rev-vdW-DF2 run on As(OEt)3 adsorbed on bare Cu(111), non-dissociative adsorption, θ = 0.67 nm⁻² (remark: at best metastable, as a reacted form is lower in r2SCAN+rVV10) finished: shortest bond length between an As atom of the adsorbate and an Cu atom of the surface = 2.39 Å